First-principles data

Q: What does DFT-LDA give for orthorhombic Sn4SiGe3O16 (No. 25) (remark: doubtful: it includes the strain energy of another functional's geometry)?
A: The ΔH_mix relative to SnGeO4 (I41md) and SnSiO4 (I41md) is 4.827 meV atom⁻¹.